Ruddlesden–Popper KLaTiO4 (1 0 0), 7.6 Å film by r2SCAN (remark: doubtful: it includes the strain energy of another functional's geometry) → γ_surf 0.91 J/m^2
CdSc2S4 (space group I-4), Zn replacing Sc (site 2 of 2), 1 in 10 by HSEsol → calculated largest energy gap near the Fermi level 2.943 eV, calculated energy gap between occupied and unoccupied states 0.353 eV, total spin moment ms of the cell 1 μ_B, largest single-site spin moment (m_max) 0.126 μ_B; vs experiment: undoped CdSc2S4 (spinel, Fd-3m): band gap 2.3 eV
Ga4AlSb5 (space group R3m) by PBE+D3 (remark: doubtful: it includes the strain energy of another functional's geometry) → heat of formation -0.15 eV/atom
Cd2PI (space group P3m1), (11-20) surface, 6.5 Å film by revTPSS → ionization potential (IP) 5.36 eV
Lu2ScAlO6 (space group R3) by PBEsol → heat of formation -3.41 eV/atom
HfSSe (space group P3m1), sheet, 1 layer by GLLB-SC → calculated smallest direct gap 2.491 eV
ZnCdO2 (1 1 0) (space group P4/mmm), 6.9 Å film by r2SCAN → ionization potential (IP) 4.71 eV
Au2P3TeI2 (space group Pm) by PBEsol → Te–neighbour distance averaged over the 3 closest atoms 2.616 Å, P–neighbour distance averaged over the 3 closest atoms 2.371 Å